ZnCoMnF6 (P-31c); r²SCAN+U; n(Zn 3d) per atom summed over filled states: 10; occupied Zn 3d band centre relative to the VBM: -4.55 eV; n(Co 3d) per atom summed over filled states: 7.1; occupied Co 3d band centre relative to the VBM: -2.56 eV; n(Mn 3d) per atom summed over filled states: 5.1; occupied Mn 3d band centre relative to the VBM: -1.74 eV
C7H6K3N3O4PbS3 (P21/m); r²SCAN+rVV10; n(K 3p) per atom summed over filled states: 6.0; occupied K 3p band centre relative to the VBM: -11.97 eV; n(Pb 6s) per atom summed over filled states: 1.9; occupied Pb 6s band centre relative to the VBM: -5.81 eV; n(Pb 6p) per atom summed over filled states: 1.0; occupied Pb 6p band centre relative to the VBM: -2.89 eV
monoclinic RbNaInF5 (No. 15); r²SCAN; n(F 2p) per atom summed over filled states: 5.7; occupied F 2p band centre relative to the VBM: -0.84 eV
orthorhombic Sc3Se4 (No. 65); r²SCAN; n(Sc 3d) per atom summed over filled states: 1.8; n(Se 4p) per atom summed over filled states: 4.7; normalized first moment of the occupied Se 4p projected density of states about EF: -4.05 eV
In(NH3)F3 (Aem2); r²SCAN+rVV10; n(In 5s) per atom summed over filled states: 0.5; occupied In 5s band centre relative to the VBM: -4.35 eV; n(In 5p) per atom summed over filled states: 0.6; occupied In 5p band centre relative to the VBM: -2.56 eV; n(N 2p) per atom summed over filled states: 4.3; occupied N 2p band centre relative to the VBM: -3.67 eV
Hf2Ru5GaSi2 (P4/mbm); r²SCAN; n(Hf 5d) per atom summed over filled states: 2.8; normalized first moment of the occupied Hf 5d projected density of states about EF: -2.75 eV; n(Ru 4d) per atom summed over filled states: 7.5; normalized first moment of the occupied Ru 4d projected density of states about EF: -2.66 eV; n(Ga 4s) per atom summed over filled states: 1.1; normalized first moment of the occupied Ga 4s projected density of states about EF: -7.14 eV
orthorhombic CuAu (No. 51); r²SCAN; n(Cu 3d) per atom summed over filled states: 9.8; normalized first moment of the occupied Cu 3d projected density of states about EF: -2.53 eV; n(Au 5d) per atom summed over filled states: 9.8; normalized first moment of the occupied Au 5d projected density of states about EF: -4.86 eV
Y3ZnSn3 (C2/m); r²SCAN; n(Y 4d) per atom summed over filled states: 2.2; normalized first moment of the occupied Y 4d projected density of states about EF: -1.96 eV; n(Zn 3d) per atom summed over filled states: 9.9; normalized first moment of the occupied Zn 3d projected density of states about EF: -7.76 eV; n(Sn 5s) per atom summed over filled states: 1.4; normalized first moment of the occupied Sn 5s projected density of states about EF: -7.76 eV